{"formula": "Al2MgSe4 spinel", "case": "reaction: release_Se", "xc": "the RPA on a reaction (on r2SCAN's orbitals)", "reaction energy ΔE_r for liberating Se(s) at the RPA level [eV per Se atom]": 1.78}
{"formula": "ordered CdTe0.25Se0.75", "sg": "Pmm2, #25", "case": "reaction: release_Se", "xc": "the RPA on a reaction (on r2SCAN's orbitals)", "reaction energy ΔE_r for liberating Se(s) at the RPA level [eV per Se atom]": 1.45}